Relaxed structures from a DFT study of these cases:
- tris(dimethylamino)silane adsorbed on methylated amorphous SiO2 (a model of SiOCH), with 2.8 Si-CH3 and 1.4 OH per nm²
- the reaction O-H* + SiH(NMe2)3 → O-SiH(NMe2)2* + HNMe2 (SiH(NMe2)3 = tris(dimethylamino)silane) on methylated amorphous SiO2 (a model of SiOCH), with 2.8 Si-CH3 and 1.4 OH per nm²
- the reaction O-H* + SiH(NMe2)3 → O-Si(NMe2)3* + H2 (SiH(NMe2)3 = tris(dimethylamino)silane) on methylated amorphous SiO2 (a model of SiOCH), with 2.8 Si-CH3 and 1.4 OH per nm²

They can include metastable forms and reference structures, such as a clean host or a free molecule. Learned potentials proposed many of the starting structures, and made any amorphous part.

A slab (C10H39N3O56Si30), relaxed in r2SCAN+rVV10 with the first 34 atoms held:
138
Lattice="12.0481 0 0 -0.1842 12.0409 0 0 0 32.5" pbc="T T F"
H 6.495 8.504 6
H 1.397 2.37 6.221
H 5.891 4.253 6.189
H 11.44 11.547 6.236
O 0.269 11.59 6.618
O 0.771 2.226 6.933
O 8.161 3.645 7.092
H 10.634 4.226 7.212
Si 6.606 3.958 7.436
Si 6.571 8.685 7.449
Si 0.771 0.764 7.654
O 7.192 10.182 7.744
H 2.94 4.14 7.884
Si 9.444 3.98 8.027
O 5.941 2.668 8.148
O 7.549 7.546 8.092
O 5.076 8.57 8.086
O 2.237 0.405 8.21
O 6.488 5.182 8.481
O 9.145 0.083 8.704
O 11.695 0.874 8.784
O 9.067 5.368 8.81
O 3.884 10.753 8.875
O 9.703 2.679 8.951
Si 7.654 6.183 8.968
Si 7.948 10.878 9
Si 3.326 0.06 9.346
Si 10.2 1.178 9.301
Si 4.285 9.267 9.312
O 8.806 9.659 9.647
O 2.968 8.441 9.835
O 6.863 11.426 10.101
O 5.329 9.28 10.562
O 2.308 11.819 10.685
Si 3.02 4.301 9.33
O 3.037 5.896 9.459
O 4.476 1.161 9.662
Si 5.37 2.512 9.671
O 4.382 3.738 9.994
O 1.797 3.622 10.154
O 7.302 6.468 10.513
Si 2.858 7.021 10.574
O 6.542 2.626 10.809
O 10.321 1.083 10.906
Si 9.2 9.478 11.211
O 1.412 6.784 11.269
O 11.727 3.248 11.547
O 10.679 10.032 11.462
O 4.136 7.034 11.586
Si 1.297 3.321 11.667
O 9.017 7.965 11.723
Si 7.09 11.462 11.715
Si 10.473 2.318 11.944
O 9.047 3.143 11.891
Si 4.967 8.404 11.92
Si 7.579 2.408 12.041
Si 7.669 7.09 11.95
Si 2.004 0.302 12.128
O 7.928 0.841 12.069
O 8.174 10.346 12.096
O 1.98 1.937 12.201
O 0.304 11.862 12.317
O 6.408 7.967 12.519
O 1.665 4.579 12.654
Si 1.14 6.13 12.733
O 5.86 11.257 12.744
Si 11.435 10.621 12.76
O 3.972 9.25 12.869
O 7.984 5.946 13.022
O 0.307 9.384 13.236
O 11.663 6.162 13.294
O 2.726 11.615 13.256
O 10.779 1.81 13.438
O 7.065 2.756 13.54
O 1.907 7.173 13.732
H 9.219 3.877 13.76
O 10.393 11.233 13.859
Si 3.345 10.282 13.957
Si 1.123 8.497 14.318
Si 5.959 11.238 14.41
Si 10.323 0.681 14.508
O 9.163 4.28 14.637
Si 8.476 5.764 14.565
H 7.052 9.104 14.709
H 8.268 10.373 14.728
O 8.774 1.014 14.833
H 2.807 2.507 14.756
O 6.222 0.719 14.928
Si 7.372 1.858 14.907
Si 11.268 6.515 14.872
O 9.675 6.818 14.928
O 2.257 9.497 14.881
O 4.52 10.717 14.95
C 7.263 10.118 15.052
O 0.008 7.894 15.321
H 1.925 1.1 15.397
H 6.216 5.419 15.436
C 2.644 1.882 15.649
H 11.512 4.196 15.632
C 7.071 6.037 15.715
H 6.76 7.083 15.659
O 11.206 0.811 15.846
H 3.594 1.398 15.893
H 0.907 5.179 15.975
C 11.862 5.17 15.971
H 7.233 10.126 16.145
H 3.203 4.426 16.246
C 7.2 2.767 16.491
H 6.248 3.297 16.526
H 1.215 2.943 16.621
H 8.007 3.466 16.685
N 2.162 2.629 16.799
H 7.333 5.825 16.752
H 11.528 5.324 16.999
C 3.009 3.764 17.11
H 10.349 2.78 17.151
Si 11.144 0.056 17.324
H 7.187 2.016 17.286
H 2.261 10.984 17.348
H 9.739 11.247 17.277
H 3.977 3.402 17.468
H 0.724 9.005 17.513
H 11.04 9.294 17.68
N 0.18 11.028 17.681
H 1.797 0.524 17.84
H 2.562 4.359 17.907
C -0.024 9.63 18.008
C 1.525 11.487 17.988
C 10.624 2.662 18.198
N 11.14 1.337 18.447
H 11.38 3.422 18.44
H 9.737 2.875 18.814
H 1.784 11.262 19.032
H 0.062 9.459 19.092
C 11.532 1.139 19.826
H 11.886 0.12 19.98
H 0.296 1.826 20.102
H 10.694 1.318 20.512
